Simulation summary

orthorhombic AgMnCrS4 (Imma)
functional: r2SCAN
bulk modulus B0: 84 GPa

monoclinic thiophosphoryl fluoride (P2_1/c)
functional: r²SCAN+rVV10 shifted to the HSE06 gap
direct optical absorption onset E_onset at 1 μm⁻¹: 6.34 eV
theoretical absorption threshold measured from the band-gap energy: 0.12 eV
direct optical absorption onset E_onset at 10 μm⁻¹: 7.00 eV
coefficient of direct absorption for 589 nm light: 0.00 per μm
limiting efficiency of a 0.5-micrometre-thick solar cell based on the direct absorption spectrum: 0.0 %

tetragonal Pt5AlSb (P4/mmm)
functional: r2SCAN
V/N: 16.7 Å3/atom

monoclinic Ba2Cu2ThTe5 (C2/m)
functional: r²SCAN+rVV10
electron effective mass along [010]: 0.33 m₀
conduction-band effective mass at 3° from [10−1]: 0.35 m₀
conduction-band effective mass at 20° from [101]: 1.2 m₀